DFT results

According to r2SCAN+rVV10, the tin telluride SnTe2 (space group P63mc) has a mean Bader charge on tin atoms of 0.84 e and a mean Bader charge on tellurium atoms of -0.42 e.
At the r2SCAN+rVV10 level, InTi4Se8 (space group R-3m) shows a mean Bader charge on indium atoms of 0.97 e, a mean Bader charge on titanium atoms of 1.67 e and a mean Bader charge on selenium atoms of -0.96 e.
According to r2SCAN+rVV10, Sn3Te2Se (space group Immm) has a mean Bader charge on tin atoms of 0.76 e, a mean Bader charge on tellurium atoms of -0.69 e and a mean Bader charge on selenium atoms of -0.89 e.
According to r2SCAN+rVV10, the potassium silver zinc chloride KAgZnCl5 (space group C2/c) has a mean Bader charge on potassium atoms of 0.87 e, a mean Bader charge on silver atoms of 0.87 e, a mean Bader charge on zinc atoms of 1.18 e and a mean Bader charge on chlorine atoms of -0.58 e.